DFT results

We ran DFT (r2SCAN) on the (111) facet of Mg₂NiRhAs₂ [P4̄m2] (no spin) and found that its E_surf is 0.78 J/m^2.

When the (211) facet of CuSn₄S₈ [F4̄3m] is calculated with DFT (r2SCAN), the E_surf is 0.18 J/m^2.

We ran DFT (r2SCAN) on the (310) facet of NiP [Cmc2₁] (no spin) and found that its E_surf is 0.94 J/m^2.

We ran DFT (r2SCAN) on the (101) facet of Li₁₂PtMo₅O₂₄ [P1] (remark: may be polar) and found that its E_surf is 0.51 J/m^2.